First-principles data

Crystal & Space group & System & Method & Remark & Result \\
\hline
orthorhombic tridymite (silicon(IV) oxide) & C222$_{1}$, #20 & under biaxial strain of -0.5% in the (001) plane & r²SCAN+rVV10 & - & energy relative to the unstrained cell 0.163 meV/atom; mean in-plane stress, positive in tension -0.375 GPa \\
beta-gallium sesquiselenide & Cc, #9 & under biaxial strain of -0.8% in the (001) plane & GGA-PBEsol & without LO-TO splitting & highest zone-center phonon frequency 281 cm⁻¹ \\